crystal  system  theory  remark  result
gaseous MgMeCl  name: chloro(methyl)magnesium  ωB97M-V//ωB97X-D3(BJ)  not checked against measurements  vertical ionization potential 10.03 eV; adiabatic ionisation potential (AIP) 9.29 eV; AEA 0.39 eV; vertical photodetachment energy of the anion 0.97 eV
gaseous Hacnac  name: 4-methylamino-3-penten-2-one  r2SCAN-D4//ωB97X-D3(BJ)  this method's mean absolute error is over its lab check's limit  vertical ionization potential 7.70 eV